{"compound": "Sc2GeSb2Te7", "space_group": "P-3m1", "system": "neutral Sb_Sc, calculated in a cell of 36 atoms", "method": "HSE06", "calculated widest gap near the Fermi level [eV]": 0.517, "calculated gap between filled and empty levels [eV]": 0.517}
{"compound": "Ga5Al3Sb8", "space_group": "Cm", "method": "HSE06", "calculated widest gap near the Fermi level [eV]": 1.050, "calculated gap between filled and empty levels [eV]": 1.050}